Computed values

r²SCAN predicts that the complex formed by a F dopant on an O site and a Nb dopant on a Zr site in monoclinic ZrO₂ (P2₁/c) (in its lowest form at each charge) (remark: the pair may not be bound; its two charges lie on unlike sites or axes; not checked against measurements) has a (1+/2+) thermodynamic transition level above the valence band edge of 2.93 eV, a pressure coefficient of the (+2/+1) transition level relative to the valence band maximum of 14 meV/GPa and a rate of change with pressure of E_C − E_T for the (+2/+1) level of -13 meV/GPa.
HISS gives the complex formed by a C dopant on a Si site and a N monovacancy in β-Si₃N₄ (on the N site with 3 Si neighbours at a mean 1.74 Å, net spin 0 μB at charge -1 and 1 μB at charge -2, in a metastable form at charge -1) (remark: this method missed its lab check) a (2−/1−) thermodynamic transition level above the valence band edge of 4.28 eV and a (2−/1−) thermodynamic transition level below the conduction band edge of 2.34 eV.